Compound; Symmetry; Case; Theory; Remark; Result
CaNbO3; Pnma, No. 62; -; phonons alone in r2SCAN, at 300 K; -; "r2SCAN electron mean free path at 300 K, including any spin-orbit correction 6.7 nm; phonon-limited electrical resistivity at 300 K 23.20 uOhm cm"
eulytite (bismuth orthosilicate); -; -; r2SCAN; -; enthalpy of formation -2.18 eV/atom
stannite copper cadmium tin selenide; -; (001) surface plane; r2SCAN+rVV10; -; VBM depth below vacuum 5.03 eV
YAs3S6; R-3, No. 148; -; HSE06; -; "DIBL (n-type device) 92 mV/V; channel electron mobility in the transport direction 7.7 cm²/(V s); electron–polar-phonon scattering rate in the channel 297.3 per ps; n-FET subthreshold swing 75 mV per decade"
Al2SbP; I-42d, No. 122; temperature: 300, mass of: Sb, mass: 31.0; Boltzmann equation in r2SCAN, with Sb's mass set to 31; -; "wave-like tunneling fraction of the lattice thermal conductivity at 300 K from the Boltzmann transport equation in r2SCAN with the mass of one element altered 1.06 %; 4-phonon to total scattering rate ratio τ_4ph⁻¹/τ_tot⁻¹ for heat-carrying modes with one element's mass rescaled (phonon BTE, r2SCAN, 300 K) 8.7 %; phonon mean free path at 50% cumulative lattice thermal conductivity at 300 K (BTE, r2SCAN, one element's mass changed) 294.1 nm; lattice thermal conductivity along the a axis at 300 K from the Boltzmann transport equation in r2SCAN with the atomic mass of one element changed 60.71 W/m·K; phonon thermal conductivity along the b axis at T = 300 K from r²SCAN Boltzmann transport calculations with the mass of one atomic species modified 60.71 W/m·K; c-axis lattice thermal conductivity at 300 K from the Boltzmann transport equation in r2SCAN with the atomic mass of one element altered 57.54 W/m·K"
cubic barium stannate; -; -; TASK; -; calculated TASK band gap indirectness (E_dir − E_g) 0.51 eV
Ca3Bi2Ge3O12; Ia-3d, No. 230; temperature: 300; PBEsol; -; "lattice thermal conductivity along the most conductive direction at 300 K from the Boltzmann transport equation with PBEsol 1.45 W/m·K; κ_l,avg (300 K, isotopically pure, BTE, PBEsol) 1.51 W/m·K; τ_4ph⁻¹/τ_tot⁻¹ of heat-carrying modes (300 K, BTE, PBEsol) 7.7 %; phonon mean free path at 50% cumulative lattice thermal conductivity at 300 K (BTE, PBEsol) 7.1 nm; PBEsol lattice thermal conductivity κ_a at T = 300 K from the Peierls–Boltzmann equation 1.45 W/m·K; lattice thermal conductivity along the b axis at 300 K from the Boltzmann transport equation with PBEsol 1.45 W/m·K"
CuMg2InS4; I-42m, No. 121; -; r2SCAN+rVV10; -; enthalpy of formation -1.12 eV/atom
DyFe2B2; Fddd, No. 70; (110) surface plane; r2SCAN; -; workfunction 4.40 eV
LaMoO4; C2/c, No. 15; -; r2SCANh; -; "calculated smallest direct gap 1.08 eV; calculated band gap including spin-orbit coupling 1.08 eV; density ρ 6.05 g/cc; signed distance to the hull of all other phases (positive above) 11 meV per atom"
ZnPo; F-43m; -; HSEsol; without spin-orbit coupling; calculated band gap E_g 0.45 eV
stranskiite (CuZn2(AsO4)2); -; -; r2SCAN+U; -; "modulus of elasticity in shear 39 GPa; Young's modulus 103 GPa"